Computed values

Q: What does HSE06 hybrid DFT give for Ca2Ga2O5 (space group Ima2)?
A: The theoretical E_gap is 3.97 eV.

Q: What does r2SCAN meta-GGA give for ordered ZnS0.5Se0.5 (space group I-42d, no. 122) (remark: doubtful: it includes the strain energy of another functional's geometry)?
A: The enthalpy of formation is -0.93 eV/atom.

Task: estimate the SevenNet-l3i5 (machine-learned potential) result for SnZn6O8 (space group Fm-3m, no. 225).
Answer: enthalpy of formation -1.33 eV/atom

Task: estimate the optB86b-vdW result for the Mg(Ni) (q = 0) defect in AlNiRuMg (space group F-43m, no. 216) (32 atoms per supercell, pure elements as reference) (remark: doubtful: it includes the strain energy of another functional's geometry).
Answer: energy of formation 1.07 eV

Q: What does OFR2 give for Hf4C2SO (space group C2/m, no. 12)?
A: The electronic DOS in a window of about ±0.4 eV centered on the Fermi energy is 0.261 states/eV per atom.

Task: estimate the SCAN+rVV10 result for Mn4MoV (space group F-43m, no. 216).
Answer: electronic DOS in a window of about ±0.4 eV centered on the Fermi energy 1.279 states/eV per atom

Q: What does DFT (PBEsol) give for a thin film exposing the (11-20) face of IrB (iridium monoboride) (~14 Å thick, outermost Ir replaced by Rh)?
A: The electronic DOS in a window of about ±0.2 eV centered on the Fermi energy is 0.475 states/eV per atom.

Task: estimate the r2SCAN meta-GGA result for the In(Mg) defect in Zn2MgS2Se (space group Cm, no. 8) (1 of 6 replaced) (remark: doubtful: the moment doesn't fit the electron count, so bands are partly filled on this k-mesh).
Answer: total spin magnetic moment of the cell 0.889 μB and maximum atom-resolved spin moment 0.223 μB